We ran optB88-vdW on ScGaTe3 (space group Cmc21) (remark: doubtful: the gap is so narrow that the bands may be inverted) and found that its electron band mass is 0.34 m0. We ran DFT (r2SCAN) on Rb<sub>2</sub>HfClBr<sub>5</sub> (space group I4mm, no. 107) (remark: doubtful) and found that its electron band mass is 1.42 m0. We ran rVV10 on BiRhI<sub>6</sub> (space group C2, no. 5) and found that its electron band mass is 0.98 m0. When BaSrHfS<sub>4</sub> (space group P2<sub>1</sub>/m, no. 11) is calculated with DFT-PBEsol, the electron band mass is 0.61 m0. When Ba<sub>2</sub>SeH<sub>2</sub> (space group I4/mmm, no. 139) is calculated with TASK, the electron band mass is 0.55 m0. We ran r²SCAN+D3(BJ) on CaPbF<sub>6</sub> (calcium hexafluoroplumbate(IV)) (space group R-3, no. 148) and found that its electron band mass is 1.05 m0. We ran hybrid DFT (HSE06) on RbCsAuBi (space group Ama2, no. 40) and found that its electron band mass is 0.21 m0. We ran MS0 on YSi<sub>2</sub>TaSe<sub>8</sub> (space group I-4m2, no. 119) and found that its electron band mass is 0.22 m0. When ZrSn2S3Se3 (space group P3m1) is calculated with DFT (r2SCAN), the electron band mass is 0.51 m0. We ran TASK on Ba<sub>5</sub>Sb<sub>2</sub>OTe (space group P4/mmm, no. 123) and found that its electron band mass is 0.31 m0. We ran DFT (r2SCAN) on In<sub>4</sub>GaSb<sub>3</sub>Te<sub>3</sub> (space group Pmm2, no. 25) (remark: doubtful: the gap is so narrow that the bands may be inverted) and found that its electron band mass is 0.06 m0. When KTlSr<sub>2</sub>Br<sub>6</sub> (space group R3, no. 146) is calculated with DFT-PBEsol, the electron band mass is 0.91 m0. When ordered MgS<sub>0.8</sub>Te<sub>0.2</sub> (space group R3m, no. 160) is calculated with DFT (r2SCAN), the electron band mass is 0.27 m0. When BaCu<sub>2</sub>Te<sub>2</sub> (space group P-3m1, no. 164) is calculated with DFT (r2SCAN), the electron band mass is 0.42 m0. When Cs4SeTe (space group R-3m) is calculated with DFT (r2SCAN), the electron band mass is 0.34 m0. We ran SCAN on BaMgC<sub>4</sub> (space group Cmmm, no. 65) and found that its electron band mass is 0.54 m0. We ran TM on ordered Cd<sub>0.25</sub>Zn<sub>0.75</sub>Se<sub>0.5</sub>Te<sub>0.5</sub> (space group Cm, no. 8) and found that its electron band mass is 0.11 m0. We ran M06-SX on Y<sub>3</sub>GaAl<sub>2</sub>N<sub>6</sub> (space group P3m1, no. 156) and found that its electron band mass is 0.26 m0. We ran TASK on ordered K<sub>0.5</sub>Rb<sub>0.5</sub>AlTe<sub>2</sub> (space group P2/m, no. 10) and found that its electron band mass is 0.83 m0. We ran SG4 on Ba<sub>2</sub>TaNbO<sub>7</sub> (space group Cm, no. 8) and found that its electron band mass is 0.57 m0. We ran DFT (LDA) on NaZnAsO<sub>4</sub> (sodium zinc arsenate) (space group I-4, no. 82) (remark: doubtful: it relaxed to a cell whose proportions differ from the given one's by over 8%) and found that its electron band mass is 0.41 m0. We ran DFT (r2SCAN) on Zn6S2Se3Te (space group P3m1) and found that its electron band mass is 0.15 m0. We ran DFT-PBEsol on ordered Na<sub>0.5</sub>Li<sub>0.5</sub>AuF<sub>4</sub> (space group C2/m, no. 12) (remark: doubtful) and found that its electron band mass is 1.32 m0. When CsCdAs (space group P4/nmm) is calculated with DFT (r2SCAN), the electron band mass is 0.24 m0.